V2GaC [P63/mmc] by HSE06 hybrid DFT → density of states within about 0.4 eV of the Fermi level 0.421 states/eV per atom
fcc iridium [Fm-3m], substitutional Pt dopant (Pt_{Ir}), site fraction 1/27 by LDA (VWN) → density of states within about 0.4 eV of the Fermi level 0.942 states/eV per atom
Fe4Rh4Ni5 [P-1] by HSE06 hybrid DFT → density of states within about 0.4 eV of the Fermi level 0.327 states/eV per atom, spin polarisation near the Fermi level -31.36 %, largest spin moment on one atom 3.481 μB
GaAl5Au3La3 [Cm] by r2SCAN meta-GGA → density of states within about 0.4 eV of the Fermi level 0.486 states/eV per atom, energy of mixing from LaAuGa2 and LaAuAl2 in the R-3m structure 0.167 meV/atom
Au13Cu3 [Amm2], Hg substituting for Au (site 4 of 7), 1 in 26 by HSE06 hybrid DFT → density of states within about 0.4 eV of the Fermi level 0.227 states/eV per atom
permingeatite (Cu3SbSe4), Zr substituting for Sb (Zr_{Sb}), site fraction 1/4 by r²SCAN+SOC → density of states within about 0.4 eV of the Fermi level 0.399 states/eV per atom
SnHfSe2Te2 [P3m1] by r²SCAN+D3(BJ) → density of states within about 0.4 eV of the Fermi level 0.167 states/eV per atom
NpY3Sb4 [Pm-3m] by HSE06 hybrid DFT → density of states within about 0.4 eV of the Fermi level 0.457 states/eV per atom, spin polarisation near the Fermi level 72.61 %, largest spin moment on one atom 3.569 μB, energy of mixing from NpSb and YSb in the Fm-3m structure 3.895 meV/atom